First-principles data

A selenium dopant on a sulfur site (Se_S) in ordered HgS₀.₅Te₀.₅ (#122) (1 out of 8) was studied in LDA (remark: doubtful: it includes the strain energy of another functional's geometry), where its ΔE_sub equals 0.14 eV. Within SCAN+rVV10, a selenium dopant on an arsenic site (Se_As) in ordered GaAs₀.₅Sb₀.₅ (#122) (1 out of 8) (remark: doubtful: it includes the strain energy of another functional's geometry) is found to have a ΔE_sub of 0.38 eV. Within PBEsol, a tin dopant on a titanium site (Sn_Ti) in Hf₅TiN₆ (hafnium titanium nitride) (#187) (1 out of 4) is found to have a ΔE_sub of 6.44 eV. Within SevenNet-0+D3(BJ) (machine-learned potential), a nitrogen dopant on an oxygen site (N_O) (site 3 of 4) in CaZrTi₂O₇ (calcium zirconium titanium oxide) (#5) (1 out of 21) is found to have a ΔE_sub of 4.73 eV. Pb substituting for In (site 2 of 3) in Cu4In3Sn (Pmm2) (1 in 12) was studied in PET-OMAD-S (machine-learned potential), where its ΔE_sub equals 0.32 eV. A platinum dopant on a copper site (Pt_Cu) in Au₃Cu₂ intermetallic (#139) (1 out of 10) was studied in PBEsol, where its ΔE_sub equals 0.14 eV. A bismuth dopant on an arsenic site (Bi_As) in ordered RhNiAs₀.₅P₀.₅ (#99) (1 out of 4) was studied in MACE-MPA-0 (machine-learned potential), where its ΔE_sub equals 1.97 eV. Within HSE06, Au substituting for Al in MgAl2O4 (Cmcm) (1 in 12) is found to have a ΔE_sub of 10.78 eV.